With r2SCAN with a full core hole, we obtain for an O atom (of a hydroxyl; neighbours Zn at 2.07 Å (which has 5 O), Zn at 2.09 Å (5 O), In at 2.26 Å (7 O); H at 0.988 Å; 0.99 Å from the defect) at interstitial H (charge +1; as a hydroxyl; nearest metals Zn at 2.2 Å, Zn at 2.4 Å, Zn at 2.7 Å, In at 2.7 Å and In at 2.9 Å) in non-crystalline InGaZnO₄ (spectral broadening 1 eV, measured ZnO peak used as the energy calibration standard) (remark: not checked against measurements; a learned potential made the glass) a height of the only peak in the O K-edge absorption cross-section of 1.49 Mb.

With LAK with a full core hole on r2SCAN geometries, we obtain for an O atom (neighbours In at 2.04 Å (which has 5 O), In at 2.08 Å (5 O), In at 2.15 Å (6 O)) in a-In–Ga–Zn–O with cation ratio In:Ga:Zn = 4:2:3 (quenched sample #3, defects: none, rearranged to lower energy, broadening: 1 eV, energy calibration: measured ZnO peak) (remark: not checked against measurements; a learned potential made the glass) an O K-edge absorption cross section at the 1st of 2 peaks of 0.93 Mb and an absolute height of the 2nd of 2 peaks in the oxygen K-edge absorption spectrum of 0.76 Mb.

With r2SCAN with a full core hole, we obtain for an O atom (neighbours Ga at 1.84 Å (which has 4 O), Zn at 1.94 Å (4 O), In at 2.08 Å (5 O); 3.46 Å from the defect) at an O vacancy (charge +2; the missing O was bonded to 3 In and 1 Zn; nearest metals Zn at 2.1 Å, In at 2.5 Å, In at 2.8 Å, In at 2.9 Å and Zn at 3.2 Å) in a-In–Ga–Zn–O with cation ratio In:Ga:Zn = 5:1:3 (spectral broadening 1 eV, measured ZnO peak used as the energy calibration standard) (remark: not checked against measurements; a learned potential made the glass; includes a lasting rearrangement of the glass) an O K-edge absorption cross section at the 1st of 2 peaks of 1.17 Mb and an absolute height of the 2nd of 2 peaks in the oxygen K-edge absorption spectrum of 0.37 Mb.

Calculations on an O atom (neighbours Ga at 1.85 Å (which has 4 O), Zn at 2.03 Å (4 O), In at 2.12 Å (5 O); 3.22 Å from the defect) at an O vacancy (charge 0; the missing O was bonded to 3 In; nearest metals In at 1.3 Å, In at 2.2 Å, In at 3.0 Å, Zn at 3.3 Å and In at 3.3 Å) in a-In–Ga–Zn–O with cation ratio In:Ga:Zn = 5:1:6 (spectral broadening 1 eV, measured ZnO peak used as the energy calibration standard) with r2SCAN with half a core hole (remark: not checked against measurements; a learned potential made the glass; includes a lasting rearrangement of the glass) yield an O K-edge absorption cross section at the 1st of 4 peaks of 0.97 Mb, an absolute height of the 2nd of 4 peaks in the oxygen K-edge absorption spectrum of 1.02 Mb, an absolute height of the 3rd of 4 oxygen K-edge absorption peaks of 0.87 Mb and an O K-edge absorption cross section at the 4th of 4 peaks of 0.47 Mb.

Calculations on an O atom (neighbours Ga at 1.85 Å (which has 4 O), Ga at 1.99 Å (5 O), In at 2.24 Å (6 O), In at 2.47 Å (6 O); 2.54 Å from the defect) at an O vacancy (charge +2; the missing O was bonded to 1 In and 2 Ga; nearest metals Ga at 2.1 Å, In at 2.4 Å, Ga at 2.5 Å, Ga at 3.2 Å and Ga at 3.4 Å) in a-In–Ga–Zn–O with cation ratio In:Ga:Zn = 1:2:1 (spectral broadening 1 eV, measured ZnO peak used as the energy calibration standard) with r2SCAN with a full core hole (remark: not checked against measurements; a learned potential made the glass) yield an O K-edge absorption cross section at the 1st of 2 peaks of 1.17 Mb and an absolute height of the 2nd of 2 peaks in the oxygen K-edge absorption spectrum of 0.74 Mb.

With r2SCAN with half a core hole, we obtain for an O atom (neighbours Zn at 1.88 Å (which has 4 O), Zn at 2.00 Å (5 O), Zn at 2.05 Å (4 O), In at 2.16 Å (6 O)) in a-In–Ga–Zn–O with cation ratio In:Ga:Zn = 1:3:6 (quenched sample #4, defects: none, rearranged to lower energy, broadening: 1 eV, energy calibration: measured ZnO peak) (remark: not checked against measurements; a learned potential made the glass) an O K-edge absorption cross section at the 1st of 3 peaks of 0.92 Mb, an absolute height of the 2nd of 3 peaks in the oxygen K-edge absorption spectrum of 1.08 Mb and an absolute height of the 3rd of 3 oxygen K-edge absorption peaks of 0.51 Mb.

With r2SCAN with a full core hole, we obtain for an O atom (neighbours Zn at 1.95 Å (which has 4 O), Zn at 1.96 Å (4 O), In at 2.16 Å (6 O), In at 2.51 Å (5 O)) in a-In–Ga–Zn–O with cation ratio In:Ga:Zn = 2:1:2 (melt-quench model no. 3, without defects, 1 eV smearing, energy calibration from the experimental ZnO peak position) (remark: not checked against measurements; a learned potential made the glass) an O K-edge absorption cross section at the 1st of 4 peaks of 0.92 Mb, an absolute height of the 2nd of 4 peaks in the oxygen K-edge absorption spectrum of 0.76 Mb, an absolute height of the 3rd of 4 oxygen K-edge absorption peaks of 0.61 Mb and an O K-edge absorption cross section at the 4th of 4 peaks of 0.44 Mb.

Calculations on an O atom (neighbours Zn at 2.02 Å (which has 3 O), Zn at 2.03 Å (5 O), In at 2.06 Å (5 O), In at 2.15 Å (5 O); 2.67 Å from the defect) at an O vacancy (charge 0; the missing O was bonded to 3 In and 1 Zn; nearest metals Zn at 1.8 Å, In at 2.0 Å, In at 2.5 Å, In at 2.7 Å and Zn at 2.8 Å) in a-InZnO (In:Zn = 1:1) (spectral broadening 1 eV, measured ZnO peak used as the energy calibration standard) with r2SCAN with a full core hole (remark: not checked against measurements; a learned potential made the glass) yield an O K-edge absorption cross section at the 1st of 3 peaks of 0.78 Mb, an absolute height of the 2nd of 3 peaks in the oxygen K-edge absorption spectrum of 0.81 Mb and an absolute height of the 3rd of 3 oxygen K-edge absorption peaks of 0.93 Mb.